amorphous InGaZnO4 (cooled at 270 K/ps), In atom (with a share of the trapped electrons; neighbours O at 2.16, 2.20, 2.25 and 2.30 Å; nearest metal Zn at 2.64 Å; 5.22 Å from the defect) at interstitial H (charge -1; as a hydroxyl; nearest metals Ga at 2.5 Å, Ga at 2.6 Å, Zn at 2.6 Å, Ga at 2.8 Å and Zn at 2.9 Å) by r2SCAN meta-GGA (remark: not checked against measurements; a learned potential made the glass; it may ionize in a larger cell; metals trap two of the electrons, and in HSE06 such forms are almost never as stable as charge +1; without the cell's charged background, about 0.2 eV higher per unit of positive charge; with the core hole its sign may differ) -> initial-state In 1s binding-energy shift (relative to its element's mean in the defect-free film) -0.11 eV, initial-state In 1s binding-energy shift (relative to the same atom without the defect) -0.49 eV
amorphous In-Ga-Zn-O (In:Ga:Zn = 4:2:3), In atom (bonded to 5 O; 3.47 Å from the defect) at an O vacancy (charge +2; the missing O was bonded to 2 In and 2 Zn; nearest metals In at 2.2 Å, Zn at 2.3 Å, Zn at 2.4 Å, In at 2.5 Å and In at 3.4 Å) by r2SCAN meta-GGA (remark: not checked against measurements; a learned potential made the glass; without the cell's charged background, about 0.2 eV higher per unit of positive charge; with the core hole its sign may differ) -> initial-state In 1s binding-energy shift (relative to its element's mean in the defect-free film) 0.20 eV, initial-state In 1s binding-energy shift (relative to the same atom without the defect) 0.24 eV
amorphous In-Ga-Zn oxide (In:Ga:Zn = 2:1:1), In atom (bonded to 6 O; to 5 O without the defect; 3.74 Å from the defect) at interstitial H (charge -1; as H on metal; nearest metals Zn at 1.7 Å, In at 1.9 Å, In at 2.6 Å, Zn at 2.7 Å and In at 3.0 Å) by r2SCAN meta-GGA (remark: not checked against measurements; a learned potential made the glass; usually not the lowest form at this charge; without the cell's charged background, about 0.2 eV higher per unit of positive charge; with the core hole its sign may differ) -> initial-state In 1s binding-energy shift (relative to its element's mean in the defect-free film) -0.25 eV, initial-state In 1s binding-energy shift (relative to the same atom without the defect) -0.39 eV
amorphous In-Ga-Zn-O (In:Ga:Zn = 5:1:3), In atom (bonded to 6 O; 2.59 Å from the defect) at interstitial H (charge -1; as a hydroxyl; nearest metals Zn at 2.4 Å, Ga at 2.5 Å, In at 2.6 Å, In at 2.7 Å and In at 2.8 Å) by r2SCAN meta-GGA (remark: not checked against measurements; a learned potential made the glass; metals trap two of the electrons, and in HSE06 such forms are almost never as stable as charge +1; without the cell's charged background, about 0.2 eV higher per unit of positive charge; with the core hole its sign may differ) -> initial-state In 1s binding-energy shift (relative to its element's mean in the defect-free film) 0.09 eV, initial-state In 1s binding-energy shift (relative to the same atom without the defect) -0.15 eV